Simulation summary

| compound | space group | system | functional | remark | result |
|---|---|---|---|---|---|
| 4H-carborundum | - | P_C–H_i, h configuration on the C sublattice, M(q = +2) = 0 μ_B, M(q = +1) = 1 μ_B, with the q = +2 state metastable | HISS | one charge is never the lowest (negative U); the pair isn't bound at some charges; such values missed their lab check | Franck–Condon energy E_FC in final charge state +2, from the ground-state geometry of initial charge state +1 2.07 eV |
| h-BN | P63/mmc | O on N's site next to O on N's site, at the measured lattice, charge -1, spin 1/2, about C1 symmetry, nucleus: B with 3 N at 1.44 to 1.48 Å, 3.47 Å from the atom with the most spin | PBEsol on HSE06 geometries | - | isotropic hyperfine parameter a for ¹¹B 3.40 MHz; ¹¹B anisotropic hyperfine constant b (A∥ = a + 2b) 2.80 MHz; e²qQ/h for ¹¹B 3.12 MHz; spin-up minus spin-down electron count in the atom's Voronoi cell 0.039 electrons |
| protonolysis channel of the gas-phase Ti(CH3)Cl3 + HN(CH3)2 reaction leading to Ti(N(CH3)2)(CH3)Cl2 + HCl | - | - | ωB97X-D3(BJ) | - | distance between the newly bonded Ti and N atoms in the first product 1.83 angstrom; Mayer bond order of the new Ti-N bond in the first product 1.17; Ti Hirshfeld charge (first product) 0.47 e; r_H–Cl (new bond in product 2) 1.28 angstrom; H-Cl Mayer BO (bond formed, product 2) 0.99 |
| clean Mo(110) | - | band of the skeletal bend at N bonded to two C and two Mo (the higher in wavenumber of 2 such; one mode per cell) at the reacting site after the step NMe2* → MeN=CH2* + H* (earlier: NMe2 is adsorbed alone), simulation cell of 1.1 nm² | PBEsol | such values missed their lab check in r2SCAN+rVV10; the product may have lower forms | harmonic vibrational frequency 519 cm-1 |
| α-cristobalite SiO2(101) with 4.9 single silanols per nm² | - | band of the bend of OH bonded to Si (mixed with the Si-O stretch of OH bonded to Si; motion of the slab's own bonds; the higher in wavenumber of 2 such; one mode per cell) at the reacting site before the step O-MoCl4* + BEt3 → O-MoEtCl3* + BEt2Cl (earlier: MoCl5 binds at O-H and loses Cl as HCl), 1.6 nm² cell | PBEsol | such values missed their lab check in r2SCAN+rVV10 | harmonic vibrational frequency 983 cm-1 |
| SiH(OH)2-GeH3 (SiGe cluster model), second transition state of Si-Ge bond cleavage by OH⁻ with N(CH3)4⁺ in aqueous solution | - | 3 further explicit waters, etchant at 1 mol/L, its parts already together, associative path; at this point: Si-Ge breaks | ωB97M-V/SMD//B3LYP-D4 | - | bond order (Wiberg) of the Si–Ge linkage to the departing fragment 0.51; IAO atomic charge at the Si centre 1.48 e; partial charge on the leaving germanium from intrinsic atomic orbital analysis -0.19 e |
| reaction of the F⁻ anion with GeH2F–SiH3 (model compound for SiGe) that cleaves the Ge–Si linkage in water | - | 3 additional explicit H₂O, etchant at 1 mol L⁻¹, alternative pathway (associative) rather than the lowest found | ωB97M-V/C-PCM//B3LYP-D4 | this method missed its lab check; rough, as a constrained structure stands in for a saddle; ωB97M-V's barriers for Ge and SiGe are far above those from measured etch rates | effective activation Gibbs energy at 25 °C (maximum rise above the lowest preceding minimum, reactants included) 137.8 kJ/mol |
| 2H-tungsten(IV) selenide | - | point defect H_i, spin magnetic moments of 0 and 1 μB in charge states +1 and 0, respectively | HISS | the carrier changes its orbital on the way; such barriers missed their lab check, and real ones can be far lower | activation barrier for capture of an electron at charge +1, Marcus model 0.00 eV; non-radiative hole-capture barrier by Marcus theory, starting from charge state 0 0.34 eV |
| the reaction Si3H8* → SiH3SiHSiH3* + H* on Si-terminated PtSi(011) (axes b < a < c) precovered with 6.3 Cl per nm² | - | 1.58 nm² cell | harmonic transition-state theory on rev-vdW-DF2 | this method missed its lab check on clean surfaces' barriers; the surface itself rearranges | log10 of the forward rate constant in s⁻¹ at 200 °C 2.7; log10 of the forward rate constant in s⁻¹ at 300 °C 4.0; log10 of the forward rate constant in s⁻¹ at 400 °C 5.0; log10(k_rev/s⁻¹) at 300 °C, per site at unit coverages 7.8; log10(s_r) at 300 °C, with s_r the reactive sticking coefficient without blocking by the layer -9.7 |
| wurtzite AlN | P63mc | Ti on Al's site next to Zr on Al's site, charge -1, spin 1/2, about Cs symmetry, nucleus: N with 3 Al at 1.87 to 1.89 Å, 1 Ti at 2.09 Å and 1 Zr at 2.59 Å, 2.59 Å from the atom with the most spin | r²SCAN on HSE06 geometries | the ground state is unsure; the sign means little, as η is near 1 | ¹⁴N NQCC 0.76 MHz |
| aqueous [Ru(H2PO4)(OH)3(H2O)2] | - | octahedral, triplet, ligand bound by 1 phosphoryl O, protonated at phosphoryl O ×2; ligand, in any protonation state: phosphate | B3LYP-D4/C-PCM with no outer waters | - | Ru–phosphoryl O bond length 2.041 angstrom; shortest Ru–O(hydroxide) distance 1.897 angstrom; longest Ru–OH bond 1.960 angstrom; shortest bond distance between ruthenium and an aqua ligand 2.130 angstrom; largest Ru–O_w bond distance 2.168 angstrom |
| Ta monomer on bare InP(110) | - | - | HSE06+D3(BJ)//r²SCAN+rVV10 | the same calculation in r2SCAN+rVV10 missed its lab check on metal adatoms; the adatom is metastable, as it's lower once it enters or rearranges the surface; it lies within the top layers, so is no ordinary adatom | E_ads (vs. isolated atom, negative = bound) -5.388 eV |